Ag2 Co5 Cu1 [Cmmm, no. 65]
functional: PBEsol
density: 9.837 g/cm³
mean distance to the nearest neighbour: 2.524 Å
lattice constant a: 5.099 Å
lattice constant b: 7.451 Å
lattice constant c: 5.100 Å
mean distance from the Ag site to its 12 nearest neighbours: 2.578 Å